Within r2SCAN, rhombohedral AlIn3Pd4 (space group R3, rhombohedral) is found to have a magnetic moment of 0.0 Bohr magnetons per atom.